DFT results

DFT-r2SCAN run on rhombohedral TaNb2C2 (11-20) (R-3m), film 9.4 angstroms in thickness finished: surface energy = 3.34 J/m2
DFT-PBEsol run on tetragonal Ni2AuCu (I-4m2) finished: formation energy = 0.05 eV/atom